## orthorhombic Pb2TiRuO6 (Pmm2, #25), lattice fixed to that of Ba2TiRuO6
revTPSS results
electronic density of states near the Fermi level (within about 0.2 eV): 0.304 states/eV per atom